We ran HISS on oxygen vacancy near the a-La2O3/a-HfO2 interface (0.5 Å into the amorphous HfO2 from interface 1, total charge +1, reaction: H in the O vacancy → the vacancy + H on a nearby anion) (remark: one path at one site in one model; not checked against measurements) and found that its reaction energy (final less initial state) is 2.80 eV.
We ran HSE06 on a regular Si-Ge bond near the interface of SiO2 on Ge(001) (0.2 Å into the amorphous SiO2 from interface 2, total charge 0, reaction: Si-Ge + HF → Si-F + H-Ge) (remark: one path at one site in one model; an end point may not be fully relaxed; the path dips below its start; not checked against measurements) and found that its reaction energy (final less initial state) is -0.30 eV.
We ran HSE06 on a near-interface Ga dangling bond backed by three N, SiO2 on the polar faces of GaN (0.7 Å into the GaN from interface 1, the Ga face, (0001), of GaN against SiO2, total charge 0, reaction: among the atoms of Ga-H + HCl, a step that breaks Ga-H and O-H and forms Ga-Cl and H-H) (remark: one path at one site in one model; not checked against measurements) and found that its reaction energy (final less initial state) is -0.09 eV.
We ran HSE06 on a near-interface Si dangling bond with three Si back-bonds at SiO2/Si(001) in model 3 (0.8 Å into the Si from interface 2, total charge 0, reaction: Si• + H2O → Si-OH + H) (remark: one path at one site in one model; the bonds that change differ from those named; the released atom ends up bonded, not free; the reactants have a lower arrangement; the products have a lower arrangement; not checked against measurements) and found that its reaction energy (final less initial state) is 0.06 eV.
When a Si3≡Si• dangling bond near the HfO2/Si(001) interface (0.7 Å into the Si from interface 2, the lower (001) face of Si against HfO2, total charge 0, reaction: Si-H + H2O → Si-OH + H2) is calculated with HISS (remark: one path at one site in one model; an end point may not be fully relaxed; the path dips below its end; not checked against measurements), the reaction energy (final less initial state) is -0.77 eV.
When an O vacancy near the interface of SiO2 on the polar faces of 4H-SiC (3.5 Å into the amorphous SiO2 from interface 1, the Si face, (0001), of 4H-SiC against SiO2, total charge 0, reaction: Si-Si + a free H atom → Si• + H-Si, or a bridge of H) is calculated with HSE06 (remark: one path at one site in one model; the start is hardly a minimum; the reactants have a lower arrangement; the products have a lower arrangement; not checked against measurements), the reaction energy (final less initial state) is -2.07 eV.
When three-coordinated Si defect (2 × Si, 1 × O neighbors) near the interface of Si(001) with HfSiO4 (0.6 Å into the Si from interface 2, the lower (001) face of Si against HfSiO4, total charge 0, reaction: Si• + HCl → Si-Cl + H) is calculated with HSE06 (remark: one path at one site in one model; the released atom ends up bonded, not free; an end point may not be fully relaxed; the path dips below its end; not checked against measurements), the reaction energy (final less initial state) is -0.27 eV.
When an O vacancy near the interface of Al2O3 on 4H-SiC(0001) (0.5 Å into the amorphous Al2O3 from interface 2, the C face, (000-1), of 4H-SiC against Al2O3, total charge +1, reaction: H in the O vacancy → the vacancy + H on a nearby anion) is calculated with HISS (remark: one path at one site in one model; the reactants have a lower arrangement; the products have a lower arrangement; not checked against measurements), the reaction energy (final less initial state) is 2.02 eV.